We ran PBE0 on O$_{6}$SnTi$_{2}$ [C2] ((001) biaxial strain, ε$_{∥}$ = +2%, ε$_{⊥}$ = 0) and found that its calculated E$_{g}$ is 6.06 eV. When Hg5Se2Te3 [Cm] (on the lattice of Cd5Se2Te3) is calculated with PBEsol, the calculated E$_{g}$ is 0.00 eV. When Cu3CS [Amm2] is calculated with WC, the calculated E$_{g}$ is 0.00 eV. We ran PBE0 on In2AlSb3 [C2221] and found that its calculated E$_{g}$ is 1.49 eV. When LaIn2N3 [P-3m1] is calculated with HSE06, the calculated E$_{g}$ is 1.28 eV. When Pt$_{3}$Se$_{8}$Ta$_{2}$ [Pbam] ((001) biaxial strain, ε$_{∥}$ = -3%, ε$_{⊥}$ = 0) is calculated with PBE0@PBE, the calculated E$_{g}$ is 1.79 eV. When AgMgSbZn [F$\bar{4}$3m] is calculated with PBE, the calculated E$_{g}$ is 0.00 eV. When AgZr$_{2}$ [I4/mmm] is calculated with PBEsol, the calculated E$_{g}$ is 0.00 eV. When CaSrTi2O6 [Amm2] (-1% biaxial strain in the (001) plane) is calculated with PBE0, the calculated E$_{g}$ is 4.32 eV. When SiO2 (phase not stated) is measured, the band gap is 9.0 eV (indirect). When fluorite-type silica is calculated with PBE+D3, the calculated E$_{g}$ is 1.62 eV. Experiment gives ZrS2 (phase not stated) a band gap of 1.68 eV (single crystal, 298 K, indirect, E perpendicular to c, optical transmission). We ran HSE06 on ZrS2 [Fm-3m] and found that its calculated E$_{g}$ is 0.52 eV. When CuO$_{2}$Sn [P4mm] (-1.5% strain applied along the [100] axis) is calculated with PBE+D3(BJ), the calculated E$_{g}$ is 0.00 eV. We ran HSE06 on a sheet of molybdenum disulphide (uniaxial strain ε$_{yy}$ = +0.8%, y in-plane and ⊥ shortest lattice vector) and found that its calculated E$_{g}$ is 2.11 eV. When AlGa$_{2}$Sb$_{3}$ [Imm2] (under 8 GPa pressure) is calculated with r2SCAN, the calculated E$_{g}$ is 1.02 eV. When Co$_{2}$NiSi$_{6}$ [I4/mmm] (+1% strain applied along the [100] axis) is calculated with r2SCAN, the calculated E$_{g}$ is 0.00 eV. When a sheet of MoSSe$_{3}$Te$_{2}$W$_{2}$ (+0.75% equibiaxial in-plane strain) is calculated with PBE, the calculated E$_{g}$ is 1.29 eV. As measured, HfS2 (P-3m1) has a band gap of 1.96 eV. We ran GW (G0W0 from PBE) on 1T-hafnium disulfide and found that its calculated E$_{g}$ is 1.86 eV. We ran r2SCAN on AuCu$_{3}$Sn$_{4}$ [C2] ((001) plane strained biaxially by +1%) and found that its calculated E$_{g}$ is 0.00 eV. When TiVO3 [R-3] is calculated with RPBE (remark: not the ground state), the calculated E$_{g}$ is 0.00 eV. When unstrained AlN (zinc blende, F-43m) is measured, the band gap is 5.34 eV (indirect). We ran PBEsol on AlN [F-43m] (+1.5% biaxial strain in the (111) plane) and found that its calculated E$_{g}$ is 3.06 eV. We ran HSE06@PBE on RbAgGeF6 [P3m1] and found that its calculated E$_{g}$ is 5.05 eV. We ran r2SCAN0 on Bi$_{2}$CaMg$_{2}$ [P$\bar{3}$m1] (-1% strain applied along the [1$\bar{1}$00] axis) and found that its calculated E$_{g}$ is 1.98 eV. When Ba2FeNbO6 [Amm2] is calculated with PBEsol, the calculated E$_{g}$ is 0.00 eV. When TaNb2N3 [C2/m] (at 7.5 GPa) is calculated with r2SCAN+rVV10, the calculated E$_{g}$ is 0.00 eV. We ran r2SCAN on Cu2SnS3 [Cc] (-2.4% uniaxial strain along [010]) (remark: doubtful: so small a gap may close between the k-points) and found that its calculated E$_{g}$ is 0.02 eV. We ran PBEsol0 on O$_{4}$SiSn [F$\bar{4}$3m] and found that its calculated E$_{g}$ is 5.43 eV. When Mo$_{3}$NbS$_{7}$Se [P3m1] ((0001) biaxial strain, ε$_{∥}$ = +1%, ε$_{⊥}$ = 0) is calculated with BLYP, the calculated E$_{g}$ is 0.00 eV. We ran HSE06 on CsF$_{2}$Rb [P4/mmm] and found that its calculated E$_{g}$ is 8.11 eV. In the lab, HfTiO4 (orthorhombic, Pbcn) shows an optical gap of 3.42 eV (film, as deposited, indirect allowed transition, XPS Hf:Ti 0.48:0.52, optical absorption). When hafnium titanate [Pmmn] is calculated with B3LYP, the calculated E$_{g}$ is 4.07 eV. Measurements on unstrained Ga0.5In0.5P (alloy, F-43m) find a band gap of 1.9 eV (298 K, direct, random alloy (disordered Ga/In)). We ran PBE+D3(BJ) on InGaP2 [P3m1] (+1% uniaxial strain along [11-20]) and found that its calculated E$_{g}$ is 0.64 eV. Experimentally, Li (phase not stated) has a band gap of 0 eV (a metal, no gap). We ran r2SCAN+rVV10 on hcp Li [P63/mmc] and found that its calculated E$_{g}$ is 0.00 eV. In the lab, SnO2 (P42/mnm) shows a band gap of 3.5 eV (n-type electrode). We ran HSE06 on anatase-type SnO2 [I41/amd] (on the lattice of ZrO2) and found that its calculated E$_{g}$ is 2.94 eV.